Simulation summary

r2SCAN meta-GGA gives the (010) surface of Sr2UCu2S5 (C2/m) (7.8 Å film) a maximum site-projected spin moment of 2.415 Bohr magnetons. rVV10 gives a 2D sheet of Nb$_{2}$Mo$_{2}$S$_{3}$Se$_{5}$ (Cm) (layer count 1) (remark: doubtful) an ionization potential (IP) of 5.8 eV.